formula, case, method, remark, IE_ad [eV]
gaseous RuFCl2, name: dichlorofluororuthenium, ωB97M-V//ωB97X-D3(BJ), not checked against measurements; a ground state's spin is unsure, 10.02
gaseous AlF2, name: aluminium difluoride, CCSD(T)//ωB97X-D3(BJ), -, 8.63